Calculated properties

crystal	space group	system	method	result
InGaZnO$_{4}$	P2/m, monoclinic	zinc antisite on the gallium site next to lithium replacing zinc, Ga and Zn arranged in rows, defect charge -1, total spin 1/2, approximate point group C1	r2SCAN on HSE06 geometries	net unpaired spin on all gallium atoms combined 0.00 electrons; net unpaired spin on all indium atoms combined 0.00 electrons; net unpaired spin on all lithium atoms combined -0.01 electrons; net unpaired spin on all oxygen atoms combined 1.00 electrons; net unpaired spin on all zinc atoms combined 0.01 electrons
α-GaN	-	tin replacing gallium next to manganese replacing gallium, 0 charge state, S = 5/2, symmetry close to C1	PBEsol on HSE06 geometries	net unpaired spin on all gallium atoms combined 0.16 electrons; net unpaired spin on all manganese atoms combined 4.33 electrons; net unpaired spin on all nitrogen atoms combined 0.49 electrons; net unpaired spin on all tin atoms combined 0.02 electrons